{"compound": "monoclinic Rb2AgSbO4", "space_group": "P21/m, #11", "system": "using the Rb2AgAsO4 cell parameters", "method": "vdW-DF", "remark": "doubtful", "directional harmonic mean hole mass ⟨1/m_h*⟩⁻¹ [m_e]": 1.889}
{"compound": "orthorhombic GeSi2O6", "space_group": "C222, #21", "method": "mBJ", "remark": "doubtful", "directional harmonic mean hole mass ⟨1/m_h*⟩⁻¹ [m_e]": 4.211}
{"compound": "monoclinic YScAlInN4", "space_group": "Cm, #8", "system": "[001] axis strained by +2.4%, remaining dimensions unchanged", "method": "rSCAN", "remark": "doubtful", "directional harmonic mean hole mass ⟨1/m_h*⟩⁻¹ [m_e]": 0.538}
{"compound": "WSeS", "space_group": "P-3m1", "method": "vdW-DF-C09", "directional harmonic mean hole mass ⟨1/m_h*⟩⁻¹ [m_e]": 0.688}
{"compound": "Mg3ZnGe2O8", "space_group": "R-3m", "method": "AM05", "remark": "doubtful", "directional harmonic mean hole mass ⟨1/m_h*⟩⁻¹ [m_e]": 1.350}
{"compound": "monoclinic Na2Bi2S3Te", "space_group": "Cm, #8", "system": "uniaxially strained by -0.8% along [100]", "method": "PBEsol+D3", "directional harmonic mean hole mass ⟨1/m_h*⟩⁻¹ [m_e]": 0.722}
{"compound": "Ba2CaWO6", "space_group": "Fm-3m", "system": "-0.8% biaxial strain in the (001) plane", "method": "GGA-PBEsol", "remark": "doubtful", "directional harmonic mean hole mass ⟨1/m_h*⟩⁻¹ [m_e]": 1.672}
{"compound": "trigonal MgCdZnS3", "space_group": "P3m1, #156", "method": "r²SCAN+D3(BJ)", "directional harmonic mean hole mass ⟨1/m_h*⟩⁻¹ [m_e]": 0.573}
{"compound": "ScSbTe3", "system": "free-standing 2D crystal", "method": "GGA-PBEsol", "directional harmonic mean hole mass ⟨1/m_h*⟩⁻¹ [m_e]": 0.310}
{"compound": "monoclinic Al6N5P", "space_group": "Cm, #8", "system": "-2% isotropic strain within the (001) plane", "method": "GGA-PBE", "remark": "doubtful", "directional harmonic mean hole mass ⟨1/m_h*⟩⁻¹ [m_e]": 0.381}
{"compound": "orthorhombic ordered W0.25Mo0.75S2", "space_group": "Pmm2, #25", "system": "+2.4% biaxial strain parallel to (010), zero out-of-plane strain", "method": "optB88-vdW", "directional harmonic mean hole mass ⟨1/m_h*⟩⁻¹ [m_e]": 0.626}
{"compound": "rhombohedral ordered AlP0.5As0.5", "space_group": "R3m, #160", "method": "GGA-PBEsol", "directional harmonic mean hole mass ⟨1/m_h*⟩⁻¹ [m_e]": 0.281, "VRH shear modulus G [GPa]": 42.52, "aggregate Young's modulus Y (VRH) [GPa]": 108.2, "C11 [GPa]": 144.3, "C12 [GPa]": 51.23}
{"compound": "monoclinic ordered SnSe0.75S1.25", "space_group": "Cm, #8", "system": "+2.25% isotropic strain within the (001) plane", "method": "PBE+D3(BJ)", "directional harmonic mean hole mass ⟨1/m_h*⟩⁻¹ [m_e]": 0.533, "strain energy [meV/atom]": 9.104, "average in-plane stress (tensile positive) [GPa]": 2.665}
{"compound": "Ga3AlIn2N6", "space_group": "P31m", "method": "DFT-LDA", "directional harmonic mean hole mass ⟨1/m_h*⟩⁻¹ [m_e]": 0.397}
{"compound": "monoclinic WMo3S4Se4", "space_group": "Pm, #6", "method": "rev-vdW-DF2", "directional harmonic mean hole mass ⟨1/m_h*⟩⁻¹ [m_e]": 0.924}
{"compound": "zinc-blende GaN", "method": "r²SCAN", "directional harmonic mean hole mass ⟨1/m_h*⟩⁻¹ [m_e]": 0.366, "observed": "GaN (wurtzite, P63mc): hole mass = 0.8 m_e (approximate)"}
{"compound": "NaLaHf2O6", "space_group": "I-42m", "system": "+2% uniaxial strain along [001]", "method": "GGA-PBEsol", "directional harmonic mean hole mass ⟨1/m_h*⟩⁻¹ [m_e]": 1.152, "σ (uniaxial, tension positive) [GPa]": 5.658}
{"compound": "orthorhombic ordered AgCl0.6I0.4", "space_group": "Immm, #71", "system": "+2% isotropic strain within the (001) plane", "method": "GGA-PBE", "remark": "doubtful", "directional harmonic mean hole mass ⟨1/m_h*⟩⁻¹ [m_e]": 0.618}
{"compound": "orthorhombic SiZr2GeO8", "space_group": "Pmm2, #25", "system": "pressurized to 2 GPa", "method": "PBE+D3(BJ)", "remark": "doubtful", "directional harmonic mean hole mass ⟨1/m_h*⟩⁻¹ [m_e]": 1.385}
{"compound": "rhombohedral Sr3VMnO8", "space_group": "R3m, #160", "system": "+3% isotropic strain within the (0001) plane", "method": "LDA+U", "directional harmonic mean hole mass ⟨1/m_h*⟩⁻¹ [m_e]": 3.545, "max. atomic spin moment m_s [Bohr magnetons]": 1.895}
{"compound": "FeAsS", "space_group": "P21/c", "system": "+2% biaxial strain in the (100) plane", "method": "GGA-PBEsol", "remark": "doubtful", "directional harmonic mean hole mass ⟨1/m_h*⟩⁻¹ [m_e]": 1.773, "strain energy [meV/atom]": 13.94}
{"compound": "orthorhombic ordered Sn0.25Si0.75O2", "space_group": "Cmmm, #65", "system": "using the GeSi3O8 cell parameters", "method": "revTPSS", "directional harmonic mean hole mass ⟨1/m_h*⟩⁻¹ [m_e]": 1.276}
{"compound": "cubic K2SeBr6", "space_group": "Fm-3m, #225", "system": "uniaxially strained by -2% along [110]", "method": "PBEsol+D3(BJ)", "remark": "doubtful", "directional harmonic mean hole mass ⟨1/m_h*⟩⁻¹ [m_e]": 0.804}
{"compound": "orthorhombic ordered Hf0.25Zr0.75O2", "space_group": "Pmm2, #25", "method": "RPBE", "remark": "doubtful", "directional harmonic mean hole mass ⟨1/m_h*⟩⁻¹ [m_e]": 1.732}